Simulation summary

rhombohedral LiRuO₃ in R3c by PBEsol => bulk modulus B0 164 GPa
orthorhombic RuCo₂Ni₂RhAl₆ in Pmm2 by MACE-MPA-0 (machine-learned potential) => bulk modulus B0 184 GPa
monoclinic ordered Ag₂CdSn₀.₅Ge₀.₅S₄ in Pm by PET-OMAD-S (machine-learned potential) => bulk modulus B0 59 GPa
orthorhombic Ca₂CdSbBi in Cmc2₁ by PBEsol => bulk modulus B0 38 GPa